Computed values

* CsNaSn2Cl6 [#146]: DFT (r2SCAN) static dielectric constant 8
* MgZn4Se3Te2 [#8], biaxial ε_∥ = +1%, (001) plane: DFT-PBEsol (remark: doubtful) static dielectric constant 10
* NaPdPS4 [#140]: DFT (r2SCAN) static dielectric constant 8
* InGaAl4P6 [P3m1]: DFT-PBEsol (remark: doubtful) static dielectric constant 11